{"formula": "K2ZrRuO6", "sg": "Fm-3m", "xc": "r2SCAN", "remark": "doubtful: a missing or small moment may come from starting with too little spin, or none", "formation enthalpy [eV atom⁻¹]": -2.10}
{"formula": "Pd2AuCu3", "sg": "P4/mmm, tetragonal", "xc": "LDA", "average volume per atom [A^3/atom]": 13.0}